[r2SCAN+rVV10] hydroxylated monoclinic ZrO2(-111), with 4.5 bridging OH per nm², Si atom (bonded to O and 3 C) of intact adsorbed SiMe3(OEt), coverage 0.75 per nm² (remark: a bond of the surface opens): r(Si-O) = 1.71 Å, shortest Si–C bond length = 1.86 Å, length of the longest silicon–carbon bond = 1.87 Å, vertical distance above the highest heavy atom of the adsorbate-free surface = 2.1 Å
[r2SCAN+rVV10] clean (001)-oriented C54 TiSi₂ surface, Si atom (bonded to O and 3 C) of intact adsorbed SiMe3(OMe), adsorbate coverage of 0.64 per nm² (remark: the thin slab distorts; the surface is metastable, as it has a lower form; at best metastable, as a reacted form is lower; a bond of the surface opens): r(Si-O) = 1.72 Å, r(Si-C) = 1.86 Å, vertical distance above the highest heavy atom of the adsorbate-free surface = 3.5 Å